DFT results

r2SCAN+rVV10 gives the band of the Si-O stretch of OH bonded to Si (mixed with the bend of OH bonded to Si; motion of the slab's own bonds; the higher in wavenumber of 2 such; one mode per cell) at the reacting site after the step O-H* + SiMe3(OMe) → O-SiMe2(OMe)* + CH4 on SiO2 (amorphous, surface OH: 4.1 nm⁻²) (1.5 nm² cell) (remark: not checked against measurements; one small patch, and a learned potential made the glass; the product may have lower forms) an infrared intensity (per cell, field normal to the surface) of 120 km/mol.